Computed values

crystal & space group & theory & result \\
\hline
Sr5Mg3Ge4 & P-43m & DFT-PBEsol & shear modulus (Hill average) 13.91 GPa; Young's modulus (Hill average) 36.81 GPa; highest zone-centre vibration of the computed cell 205.4 cm⁻¹; energy of mixing from Mg2Ge and Sr2Ge in the Fm-3m structure 17.89 meV/atom; Poisson's ratio (Hill average) 0.323; longitudinal speed of sound in a polycrystal 3.811 km/s \\
TaMnIrAl & F-43m & BLYP & shear modulus (Hill average) 106.3 GPa; Young's modulus (Hill average) 273.6 GPa; elastic constant C11 351.0 GPa; elastic constant C12 146.0 GPa; elastic constant C44 108.8 GPa; Poisson's ratio (Hill average) 0.287 \\
Sc2HfMn & P4/mmm & MACE-MPA-0 (machine-learned potential) & shear modulus (Hill average) 28.46 GPa; Young's modulus (Hill average) 71.54 GPa; elastic constant C11 86.49 GPa; elastic constant C12 19.80 GPa; elastic constant C13 41.04 GPa; elastic constant C33 64.49 GPa \\
MgYAu2Zn2 & P-3m1 & PET-OMat-S (machine-learned potential) & shear modulus (Hill average) 30.87 GPa; Young's modulus (Hill average) 81.78 GPa; elastic constant C11 147.1 GPa; elastic constant C12 80.20 GPa; elastic constant C13 47.28 GPa; elastic constant C33 91.40 GPa \\
V3Nb3Pt2 & R32 & SevenNet-0 (machine-learned potential) & shear modulus (Hill average) 35.62 GPa; Young's modulus (Hill average) 100.9 GPa; elastic constant C11 251.9 GPa; elastic constant C12 181.4 GPa; elastic constant C13 177.0 GPa; elastic constant C33 235.9 GPa \\
K2MgZnAu2Se4 & C222 & PET-OMat-S+D3(BJ) (machine-learned potential) & shear modulus (Hill average) 6.63 GPa; Young's modulus (Hill average) 18.28 GPa; highest zone-centre vibration of the computed cell 298.2 cm⁻¹; Poisson's ratio (Hill average) 0.379; longitudinal speed of sound in a polycrystal 2.459 km/s; transverse speed of sound in a polycrystal 1.084 km/s \\
W4NiGaC2 & P-6m2 & DFT-PBEsol & shear modulus (Hill average) 98.85 GPa; Young's modulus (Hill average) 262.1 GPa; elastic constant C11 381.8 GPa; elastic constant C12 164.2 GPa; elastic constant C13 206.2 GPa; elastic constant C33 342.5 GPa \\
NaPt2S3 & R-3m & vdW-DF2 & shear modulus (Hill average) 15.51 GPa; Young's modulus (Hill average) 41.17 GPa; elastic constant C11 94.43 GPa; elastic constant C12 33.10 GPa; elastic constant C13 22.20 GPa \\
SnPAsO6 & P312 & MACE-MPA-0 (machine-learned potential) & shear modulus (Hill average) 51.42 GPa; Young's modulus (Hill average) 135.4 GPa; elastic constant C11 259.0 GPa; elastic constant C12 100.5 GPa; elastic constant C13 67.03 GPa; elastic constant C33 162.3 GPa \\
Cd2Zn5S5Te2 & R3m & DFT-PBEsol & shear modulus (Hill average) 24.17 GPa; Young's modulus (Hill average) 64.18 GPa; elastic constant C11 94.39 GPa; elastic constant C12 47.26 GPa; elastic constant C13 40.45 GPa; elastic constant C33 114.2 GPa \\
Mg2HgZnTe4 & P-4m2 & PET-MAD-S 1.6 (machine-learned potential) & shear modulus (Hill average) 15.06 GPa; Young's modulus (Hill average) 40.01 GPa; elastic constant C11 63.11 GPa; elastic constant C12 19.65 GPa; elastic constant C13 32.85 GPa; elastic constant C33 52.68 GPa \\
In7P2Sb5 & R3m & DFT-PBEsol & shear modulus (Hill average) 21.57 GPa; Young's modulus (Hill average) 56.12 GPa; elastic constant C11 78.53 GPa; elastic constant C12 33.67 GPa; elastic constant C13 27.42 GPa; elastic constant C33 89.07 GPa \\
Cd3Be2SeTe4 & I-4m2 & PET-OMat-S+D3(BJ) (machine-learned potential) & shear modulus (Hill average) 17.70 GPa; Young's modulus (Hill average) 47.42 GPa; elastic constant C11 77.37 GPa; elastic constant C12 26.35 GPa; elastic constant C13 41.28 GPa; elastic constant C33 71.92 GPa \\
Li2YSbTe3Se & Pm & PET-OMAD-S (machine-learned potential) & shear modulus (Hill average) 19.35 GPa; Young's modulus (Hill average) 48.92 GPa; highest zone-centre vibration of the computed cell 266.4 cm⁻¹; energy of mixing from Li2YSbTe4 and Li2YSbSe4 in the P2/m structure -6.730 meV/atom; Poisson's ratio (Hill average) 0.264; longitudinal speed of sound in a polycrystal 3.341 km/s \\
MgHgTeSe & Cm & SevenNet-0 (machine-learned potential) & shear modulus (Hill average) 12.39 GPa; Young's modulus (Hill average) 33.58 GPa; highest zone-centre vibration of the computed cell 255.3 cm⁻¹; energy of mixing from MgHgSe2 and MgHgTe2 in the Cm structure -7.888 meV/atom; Poisson's ratio (Hill average) 0.355; longitudinal speed of sound in a polycrystal 3.136 km/s \\
In4GaP3As2 & R3m & MACE-MPA-0 (machine-learned potential) & shear modulus (Hill average) 25.53 GPa; Young's modulus (Hill average) 67.08 GPa; elastic constant C11 100.8 GPa; elastic constant C12 42.72 GPa; elastic constant C13 35.46 GPa; elastic constant C33 111.0 GPa \\
BaInAlGe2 & P3m1 & PET-OMAD-S (machine-learned potential) & shear modulus (Hill average) 21.44 GPa; Young's modulus (Hill average) 55.84 GPa; elastic constant C11 85.22 GPa; elastic constant C12 27.49 GPa; elastic constant C13 31.46 GPa; elastic constant C33 72.64 GPa \\
BaIn2O4 & I41/amd & SevenNet-l3i5 (machine-learned potential) & shear modulus (Hill average) 23.64 GPa; Young's modulus (Hill average) 66.02 GPa; Poisson's ratio (Hill average) 0.396; longitudinal speed of sound in a polycrystal 4.765 km/s; transverse speed of sound in a polycrystal 1.974 km/s; elastic Debye temperature 259.4 K \\
Al2Ni3As & R-3m & DFT-PBEsol & shear modulus (Hill average) 61.58 GPa; Young's modulus (Hill average) 164.2 GPa; elastic constant C11 236.9 GPa; elastic constant C12 110.8 GPa; elastic constant C13 113.1 GPa; elastic constant C33 358.8 GPa \\
Ca3Al4Sn2 & P-62m & MACE-MPA-0 (machine-learned potential) & shear modulus (Hill average) 22.30 GPa; Young's modulus (Hill average) 57.61 GPa; elastic constant C11 70.86 GPa; elastic constant C12 34.54 GPa; elastic constant C13 31.60 GPa; elastic constant C33 77.91 GPa \\
Hf2ZrTaTi8 & C2/m & SevenNet-l3i5 (machine-learned potential) & shear modulus (Hill average) 19.35 GPa; Young's modulus (Hill average) 54.90 GPa; highest zone-centre vibration of the computed cell 183.2 cm⁻¹; energy of mixing from HfZrTi4 and HfTaTi4 in the Immm structure 6.172 meV/atom; Poisson's ratio (Hill average) 0.418; longitudinal speed of sound in a polycrystal 4.297 km/s \\
SnSi9 & Imm2 & DFT-PBEsol & shear modulus (Hill average) 55.11 GPa; Young's modulus (Hill average) 136.2 GPa; Poisson's ratio (Hill average) 0.235; Vickers hardness (empirical estimate) 8.322 GPa; longitudinal speed of sound in a polycrystal 7.406 km/s; transverse speed of sound in a polycrystal 4.356 km/s \\
YIn2ScO6 & P1 & DFT-PBEsol & shear modulus (Hill average) 58.42 GPa; Young's modulus (Hill average) 155.9 GPa; Poisson's ratio (Hill average) 0.334; longitudinal speed of sound in a polycrystal 6.364 km/s; transverse speed of sound in a polycrystal 3.176 km/s \\
CuAgHgI4 & I-4 & SevenNet-l3i5 (machine-learned potential) & shear modulus (Hill average) 5.14 GPa; Young's modulus (Hill average) 12.84 GPa; highest zone-centre vibration of the computed cell 132.3 cm⁻¹; energy of mixing from Ag2HgI4 and Cu2HgI4 in the I-42m structure 3.462 meV/atom; Poisson's ratio (Hill average) 0.249; longitudinal speed of sound in a polycrystal 1.669 km/s \\